Computed values

| Compound | Space group | Case | Method | Remark | Result |
|---|---|---|---|---|---|
| Fe solute atom at the [001] symmetric tilt Σ5 (310) grain boundary in face-centred cubic Cu | - | Γ = 1/0.81 atoms/nm² | RPBE | only its sign in r2SCAN was checked against measurements | solute-induced change in the work of separation per solute atom in the Rice-Wang model, solute staying where cleavage leaves it (negative = embrittling) 0.45 eV |
| gallium(III) nitride | No. 186 | ordered alloy with Ge substituting for 1 of 8 Ga atoms, wurtzite-type, uncharged Ga$_{7}$GeN$_{8}$ cell in space group P3m1, [0001] tensile loading with all other stresses relaxed to zero | r²SCAN | run without spin, though a magnetic state lies lower at the highest stress; on a k-mesh that may miss the band edges | computed E$_{g}$ at a tensile strain of 0% (highest filled to lowest empty state, 0 if the impurity supplies carriers) 0.00 eV; computed E$_{g}$ at a tensile strain of 1% (highest filled to lowest empty state, 0 if the impurity supplies carriers) 0.00 eV; computed E$_{g}$ at a tensile strain of 2.5% (highest filled to lowest empty state, 0 if the impurity supplies carriers) 0.00 eV; computed E$_{g}$ at a tensile strain of 5% (highest filled to lowest empty state, 0 if the impurity supplies carriers) 0.00 eV; computed E$_{g}$ at a tensile strain of 7.5% (highest filled to lowest empty state, 0 if the impurity supplies carriers) 0.00 eV; computed E$_{g}$ at a tensile strain of 10% (highest filled to lowest empty state, 0 if the impurity supplies carriers) 0.00 eV |
| gas-phase protolytic ligand exchange between RhCl3 and HN(CH3)2 forming Rh(N(CH3)2)Cl2 and HCl | - | - | transition-state theory with Eckart tunneling on ωB97M-V//ωB97X-D3(BJ) | this method missed its lab check on rates; a ground state's spin is unsure; needs a change of spin, so may be far slower; overstated, as the saddle lies below the reactants; the pair may be trapped as a complex | log10 of the per-collision reaction probability for the singlet pathway at 100 °C in the high-pressure limit 0.0; log10 of the per-collision reaction probability for the singlet pathway at 200 °C in the high-pressure limit -0.4; log10 of the per-collision reaction probability for the singlet pathway at 300 °C in the high-pressure limit -1.0; log10 of the per-collision reaction probability for the singlet pathway at 400 °C in the high-pressure limit -1.5 |
| low-density a-InGaZnO$_{4}$ model with ρ = 5.24 g·cm⁻³ | - | In atom (neighbours O at 2.06, 2.08, 2.09, 2.17 and 2.28 Å; nearest metal Zn at 3.12 Å; 6.07 Å from the defect) at an O vacancy holding one H (charge 0; as H on metal; the missing O was bonded to 2 In and 1 Ga; nearest metals Ga at 1.9 Å, In at 2.3 Å, In at 2.4 Å, In at 2.9 Å and Ga at 3.2 Å) | r²SCAN | not checked against measurements; a learned potential made the glass; this method's Ga and In couplings were 30 to 70% too small in two measured radicals; the isotropic part lacks core polarization; this form is never the stable one in HSE06 | A$_{iso}$(¹¹⁵In) 136 MHz; ¹¹⁵In A-tensor principal value (smallest by absolute value) 134 MHz; second-strongest principal hyperfine coupling to the indium-115 nucleus 135 MHz; principal ¹¹⁵In hyperfine coupling constant of greatest magnitude 140 MHz |
| α-quartz germanium oxide | No. 152 | pair made of Hf replacing Ge and Si replacing Ge (HfGe–SiGe), charge +1, spin 1/2, about C1 symmetry, nucleus: Hf with 4 O at 1.90 to 2.10 Å, part of the defect, 2.1 Å from the atom with the most spin | PBEsol on HSE06 geometries | HSE06, which gave the structure, may spread the hole too far | net unpaired spin inside the atomic Voronoi polyhedron -0.012 electrons |
| bixbyite In2O3 | Ia-3 | Re on In's site, on the In site with 6 O neighbours at a mean 2.19 Å, net spin 1 μB at charge +3 and 2 μB at charge +2 | DD-r2SCAN | the host also self-traps holes; such values missed their lab check | emission FWHM at 0 K for hole capture in charge state +2 0.49 eV |
| aqueous cleavage of the Ge-Ge bond of GeH-Ge at a corner of a ten-atom cage cut from germanium and capped with H, as on a (111) face (a cluster model of germanium) by HF | - | 3 additional explicit water molecules, 1 M etchant, dissociative pathway | PBE0-D3(BJ)/SMD//B3LYP-D4 | this method missed its lab check; the change with temperature is unreliable; ωB97M-V's barriers for Ge and SiGe are far above those from measured etch rates | log10 of the reaction rate per bond in 1/s from the Eyring equation at 80 °C with 1 M etchant -14.7 |
| monoclinic Ga$_{2}$O$_{3}$ (β phase, C2/m) with a substitutional Lu density of 6.3×10²⁰/cm³ (1.67% of the Ga lattice sites) | - | ordered neutral dopants, site CN = 6 (O neighbors), undoped-host lattice (r2SCAN), w/o SOC | TASK on r2SCAN geometries | not checked against measurements | doping-induced valence band edge shift (aligned at the host cores) -0.008 eV; spectral weight P$_{Km}$(k) of the valence band edge state 99 %; Lu contribution to the valence band maximum 0.1 %; doping-induced conduction band edge shift (aligned at the host cores) 0.055 eV; unfolded spectral weight of the conduction band minimum 98 %; lutetium character of the conduction band edge 0.4 % |
| non-crystalline In–Ga–Zn oxide with [In]:[Ga]:[Zn] = 4:1:1 | - | O atom (bonded to 2 In, 1 Ga and 1 Zn; 3.44 Å from the defect) at interstitial H (charge -1; as H on metal; nearest metals In at 1.8 Å, Zn at 2.0 Å, In at 2.6 Å, Ga at 3.0 Å and Ga at 3.2 Å) | r²SCAN | such values missed their lab check; a learned potential made the glass; usually not the lowest form at this charge | electric quadrupole coupling constant C_Q of the O-17 nucleus 3.66 MHz; η$_{Q}$ 0.38 |
| hafnium zirconate | No. 2 | Rh replacing Zr (RhZr), ordered phase of the alloy | r2SCAN with HSE06 band edges | less sure for a partly filled d or f shell; the host's gap may be too narrow | ε(3-/1-) − E$_{v}$ 4.06 eV; E$_{c}$ − ε(3-/1-) 1.32 eV |
| otherwise clean InSb(110) surface | - | reaction CH3* + H* → CH4(g) (recombinative desorption) at two top atoms that face each other across a trough (In-CH3 and Sb-H), 1.80 nm² simulation cell | r2SCAN+rVV10 | not checked against measurements | reaction energy including product desorption -1.06 eV; surface reaction energy excluding product desorption -1.25 eV; desorption energy of the gas-phase product 0.20 eV |
| added argon atom in amorphous Ta$_{4}$N$_{5}$ | - | in one cell, at the highest saddle of the easiest endless path, with nearby atoms Ta 2.48, Ta 2.49, N 2.59, Ta 2.62, N 2.65, N 2.71 Å away | r²SCAN | a learned potential made the glass | Bader charge on Ar -0.15 e; estimated partial volume per Ar atom 33.3 Å3; Δr$_{max}$ over all host atoms (found for N) 1.27 Å |
| aluminium nitride | - | pair made of Ga replacing Al and Zn replacing Al (GaAl–ZnAl), charge +1, spin 1, about Cs symmetry, nucleus: Al with 4 N at 1.87 to 1.90 Å, 3.75 Å from the atom with the most spin, mean of 2 alike | HSE06 | the isotropic part lacks core polarization | ²⁷Al isotropic hyperfine coupling constant -12.5 MHz; ²⁷Al dipolar hyperfine coupling b (A$_{∥}$ = a$_{iso}$ + 2b) 0.63 MHz |
| hydroxylated monoclinic HfO$_{2}$ (001) facet with 7.6 μ-OH groups per nm² | - | O atom (in C9H21O3Ti; bonded to C and Ti, and to Hf of the surface) of the adsorbed product of the step O-H* + Ti(OiPr)4 → O-Ti(OiPr)3* + iPrOH, adsorbed at a surface density of 0.95 × 10¹⁴ per cm² | PBEsol ΔSCF on r2SCAN+rVV10 geometries | its lab check passed, but had no case like this; the product may have lower forms | BE(O 1s) relative to E$_{vac}$ of the surface prior to adsorption (single-line experimental calibration) 536.40 eV; O 1s core-level shift with respect to the substrate line 1.00 eV |
| Hf_Si defect near the orthorhombic Hf$_{0.5}$Zr$_{0.5}$O$_{2}$(100)/amorphous SiO$_{2}$ interface | - | 5-coordinated site (all O) in amorphous SiO$_{2}$, 1.0 Å away from interface 2 | TASK | one site in one model; a metastable level in HSE06; the same calculation in HSE06 missed its lab check | position of the +1/0 level above the valence-band top of orthorhombic Hf$_{0.5}$Zr$_{0.5}$O$_{2}$ 0.59 eV |
| V_O near the Al$_{2}$O$_{3}$/Ge(001) interface | - | 6.0 Å into the amorphous Al$_{2}$O$_{3}$ film, measured from interface 1 (top (001) surface of Ge in contact with Al$_{2}$O$_{3}$), site with 3-fold coordination to Al | HSE06 | one site in one model; one charge is only metastable; includes a wider rearrangement of the stack; not converged with the cell's size; a lower structure may be missing; this method missed its lab check | thermodynamic charge-state transition energy (+2/+1) from the top of the germanium valence band 3.58 eV; E$_{CBM}$(Ge) − ε(+2/+1) -2.91 eV; trap energy E$_{T}$ − E$_{V}$ for the +2/+1 transition, with respect to the a-Al$_{2}$O$_{3}$ valence band 5.84 eV; thermodynamic transition level (+2/+1), energy below the conduction band minimum of amorphous Al$_{2}$O$_{3}$ -0.41 eV; thermodynamic charge-state transition energy (+2/0) from the top of the germanium valence band 2.44 eV; E$_{CBM}$(Ge) − ε(+2/0) -1.78 eV |
| single Sn impurity in organosilicate low-k glass (SiCOH) with one methyl group for each three Si | - | charge state q = +2, electron chemical potential at midgap, average over the cells' most stable sites | DD-PBE0 on r2SCAN geometries | not checked against measurements; the glass is a bond-switching model | solution energy referenced to the isolated Sn atom -0.24 eV |
| 4H-carborundum | - | Ir replacing Si (IrSi), 4H polytype, charge -1, spin 1, on the hexagonal site of Si, about Cs symmetry, nucleus: C with 4 Si at 1.87 to 1.89 Å, 4.77 Å from the atom with the most spin, mean of 2 alike | HSE06 | the ground state is unsure | A$_{iso}$(¹³C) 11.0 MHz; anisotropic ¹³C HFC A$_{aniso}$ (A∥ = A$_{iso}$ + 2A_aniso) 0.85 MHz; net unpaired spin inside the atomic Voronoi polyhedron 0.018 electrons; atomic s spin population ρ$_{s}$ (PAW sphere) 0.003 electrons; p-projected spin magnetization within the atom's PAW sphere 0.009 electrons |
| Ti(CH$_{3}$)Cl* dissociation to Ti(CH$_{3}$)* + Cl* on the Ti$_{5}$Si$_{3}$(0001) surface exposing both Si and Ti | - | - | harmonic transition-state theory on RPBE//rev-vdW-DF2 | the program warned about an electronic state | log10 of the forward rate constant in s⁻¹ at 200 °C 7.7; log10 of the forward rate constant in s⁻¹ at 300 °C 8.5; log10 of the forward rate constant in s⁻¹ at 400 °C 9.1; log10 of the reverse reaction rate per site in s⁻¹ at unit coverages and 300 °C 6.3 |
| gaseous CoH(iPr-amd) | - | name: (N,N'-diisopropylacetamidinato)hydridocobalt | binary-encounter-Bethe (BEB) theory on Hartree-Fock orbitals with an ωB97M-V threshold | not checked against measurements; its ionization threshold is unsure | Maxwellian EII rate coefficient at kT_e = 2 eV 6.3e-16 m³/s; Maxwellian EII rate coefficient at kT_e = 3 eV 4.8e-15 m³/s; Maxwellian EII rate coefficient at kT_e = 5 eV 3.1e-14 m³/s; Maxwellian EII rate coefficient at kT_e = 10 eV 1.7e-13 m³/s |
| Pca2₁ Hf$_{0.5}$Zr$_{0.5}$O$_{2}$ with 12.5% Ga on cation sites, compensated by vacancies on 3.12% of O sites | - | ε = 0% (biaxial), (001) film, Hf$_{14}$Zr$_{14}$Ga$_{4}$O$_{62}$ SQS supercell, uniform P reversal, oxygen moving across the cation planes via a Pbcm structure | PBEsol | the same calculation in r2SCAN+rVV10 missed its lab check; includes an atom's hop to another site; real films switch at far lower fields | intrinsic E$_{c}$ from the steepest slope of the path (forward) 16.8 MV/cm; intrinsic coercive field for backward switching, from the steepest slope of the energy path 13.2 MV/cm |
| free-standing wurtzite (P6_3mc) AlN(10$\bar{1}$0) slab with 6 cation layers | - | 1 Ga (on Al) per 92 Å² 3×2 cell, clean faces, dopants in the first cation layer | LDA on r2SCAN+rVV10 geometries | not checked against measurements | solution energy (taking up wurtzite GaN and giving off wurtzite AlN) -0.304 eV per Ga; doping-induced change in the vacuum level difference (dopant-side surface minus opposite surface) 0.04 eV |
| Mg/Ta-codoped ZrO$_{2}$ in the antipolar Pbca phase, 3.12 cation% Mg and 6.25 cation% Ta | - | zero stress, one Zr$_{29}$Ta$_{2}$MgO$_{64}$ special quasirandom structure (SQS) | r²SCAN | not checked against measurements | shortest lattice parameter of the pseudocubic cell 5.030 Å; length of the middle pseudocubic axis 5.086 Å; pseudocubic long-axis length 5.254 Å |
| 1L-MoS$_{2}$ | - | one impact of a neutral 25 eV Kr atom, incidence along the surface normal, impact parameters of 1.44 Å and 1.89 Å with respect to two first-layer S atoms, surface temperature 0 K, depth counted downward from the top host atom | r2SCAN molecular dynamics | one trajectory, not a mean | substrate kinetic energy E$_{k}$ at 95 fs 4.78 eV; substrate kinetic energy E$_{k}$ at 167.2 fs 6.27 eV; substrate kinetic energy E$_{k}$ at 186 fs 6.19 eV; substrate kinetic energy E$_{k}$ at 201.9 fs 7.97 eV; substrate kinetic energy E$_{k}$ at 231.7 fs 9.08 eV; substrate kinetic energy E$_{k}$ at 272.4 fs 8.17 eV |
| amorphous SiO$_{2}$ surface with 4.1 OH groups per nm² | - | gain peak (mostly the O-H stretch of hydrogen-bonded OH bonded to Si) in the infrared difference spectrum (after less before, reacting groups only, field normal to the surface, 20 cm-1 line width) of the step O-H* + SiMe3Cl → O-SiMe2Cl* + CH4, slab model with a cell area of 1.5 nm² | r2SCAN+rVV10 | not checked against measurements; one small patch, and a learned potential made the glass; the product may have lower forms | IR intensity gain per cell, expressed as a single line of equal peak height 12 km/mol |
| Hf$_{0.75}$Zr$_{0.25}$O$_{2}$:Ti (Pca2₁, Ti on 3.12% of cation sites) | - | at zero stress, one Hf$_{23}$Zr$_{8}$TiO$_{64}$ SQS realization, spatially uniform switching, roles of polar and spacer layers exchanged | PBEsol | not checked against measurements; another path to the same state is lower | ferroelectric switching barrier 83.2 meV per formula unit |
| HfO$_{2}$ film on the Ge(001) substrate | - | Ge atom (bonded to 1 Cl at 2.22 Å and 3 Ge at 2.43 to 2.55 Å; bonded to the added Cl; 0.8 Å into the Ge from the interface) at a Ge dangling bond (backed by three Ge) with added Cl (charge 0; 0.2 Å into the amorphous HfO2 from the interface) in a stack | r2SCAN ΔSCF on HSE06 geometries | atoms' shifts narrowly missed their lab check; one small model of the interface; includes a wider rearrangement of the stack | Ge 2p binding energy shift with respect to the same atom without the defect 0.56 eV |
| zinc(II) oxide | - | Sb replacing Zn (SbZn), defect charge +2, spin moment 1 μ$_{B}$, n$_{def}$ = 1×10²⁰ cm⁻³, scattering by free carriers excluded, direction-averaged | HSE06 (partly with r2SCAN force constants) + T-matrix and Boltzmann transport | the same calculation in r2SCAN missed its lab check on dopants that give free carriers; the defect's scattering is probably a little low; leaves out scattering by the defect's spin or reorientation | lattice thermal conductivity at room temperature with defect scattering from force-constant changes only 20.8 W/(m·K) |
| clean InN(0001)-(2×2) surface with In adatoms | - | neutral Ge atom on In's site, 1.30 nm² simulation cell | r2SCAN+rVV10 | the polar slab has an unscreened field | Bader charge of the Ge atom (in an adatom's place) -0.23 e; Bader charge of the Ge atom (in the top atomic layer (a site that bears an adatom)) 1.25 e; Bader charge of the Ge atom (in the top atomic layer (a threefold site)) 1.83 e; QTAIM charge of the Ge atom in the third atomic layer 2.02 e; net atomic charge of Ge from Bader analysis, fifth atomic layer 2.02 e |
| beta-Si3N4 | P63/m | Hf on Si's site next to a vacancy of N, on the N site with 3 Si neighbours at a mean 1.74 Å, net spin 1 μB at charge -2 and 0 μB at charge -3 | HSE06 | - | ε(3-/2-) − E$_{v}$ 5.47 eV; E$_{c}$ − ε(3-/2-) 0.29 eV |
| AuAl2 | Fm-3m | Si on Al's site | RPBE on r2SCAN geometries | not checked against measurements | dissolution energy of Si with elemental bulk Si and Al as reference states 0.94 eV |
| Nb at the Mo(110)/Ti(0001) coincidence interface | - | 1.05 nm² of interface per solute atom, supercell with 15:14 surface cells, rotation angle 0.4°, in-plane strains in Ti of 1.4% and -0.6% | RPBE | not checked against measurements; an idealized interface, with no sites tried inside the Ti; the partner has distorted; may depend strongly on the coverage | minimum segregation energy over all sites, relative to a substitutional site in bulk Mo (negative if bound) 0.12 eV |